DFT results

When Ni_{Mn} in TiMo2Mn [F-43m, no. 216] (substituted fraction x = 1/8) is calculated with HSE06 hybrid DFT, the energy of substitution is -2.3 eV.

We ran r2SCAN meta-GGA on the (11-20) surface plane of SrPtSb [P-6m2, no. 187] (11.3 Å thick) and found that its density of states within about 0.2 eV of the Fermi energy is 0.443 states/eV per atom.

We ran rMS-RPBEl on Ge_{Si} in SrMg2Ir4Si4 [I-42m, no. 121] (substituted fraction x = 1/12) and found that its density of states within about 0.4 eV of the Fermi energy is 0.382 states/eV per atom.

We ran HSE06 hybrid DFT on neutral Hg_{Zn} (site 1 of 5) in HgZn5Se6 [P1, no. 1] (supercell of 24 atoms) and found that its calculated widest gap in the density of states around EF is 1.616 eV and its calculated energy gap between occupied and unoccupied states is 1.616 eV.

When the (110) surface plane of Pt3Ni2Au [P4/mmm, no. 123] (5.8 Å thick) is calculated with MACE-MPA-0 (machine-learned potential), the E_surf is 1.7 J/m².

When Hf substituting for La (next to 12 Ge) in La2IrGe3 [P6/mmm] (1 in 8) is calculated with rev-vdW-DF2, the density of states within about 0.4 eV of the Fermi energy is 0.409 states/eV per atom.

We ran HSE06 hybrid DFT on the (010) surface plane of TaPt5 [Cmmm, no. 65] (11.8 Å thick) and found that its WF is 4.9 eV.

When neutral V_{Au} in Mg4Rh2AuCu [R-3m, no. 166] (supercell of 32 atoms) is calculated with optB86b-vdW, the density of states within about 0.4 eV of the Fermi energy is 0.377 states/eV per atom.

When the (100) surface of NaLiZnO2 [C2/m] (21.1 Å film) is calculated with SCAN+rVV10 (remark: doubtful: it includes the strain energy of another functional's geometry), the E_surf is 0.7 J/m².

When the (100) surface of CrAs2 [Cmc21] (9.1 Å film) is calculated with r2SCAN meta-GGA, the maximum atom-resolved spin moment is 3.449 μ_B.

We ran DFT (PBEsol) on the (001) surface plane of RhTaO4 [P2/c, no. 13] (5.1 Å thick) and found that its ionization potential (IP) is 5.6 eV.

We ran r²SCAN+D3(BJ) on a nanosheet of Nb5Se2 [I4/mmm, no. 139] (layer count 1) and found that its WF is 4.1 eV.

When the (110) surface of Hf2ZrCoCu2Al3 [Amm2] (3.7 Å film) is calculated with r2SCAN meta-GGA, the E_surf is 2.3 J/m².

When the (101) surface plane of Rb2PdBr4Cl2 [I4/mmm, no. 139] (17.6 Å thick) is calculated with rev-vdW-DF2, the electron affinity is 5.5 eV.

We ran PBEsol+DMFT on neutral V_{Pd} in MnPd2Ga [I4/mmm, no. 139] (supercell of 32 atoms) and found that its highest long-lived on-site d-electron moment in the paramagnetic (PM) phase is 3.923 μ_B and its largest unscreened (instantaneous) d-shell local moment is 4.012 μ_B.

When the (110) surface plane of BaCaZn [P4/nmm, no. 129] (8.1 Å thick) is calculated with DFT (PBEsol), the WF is 2.7 eV.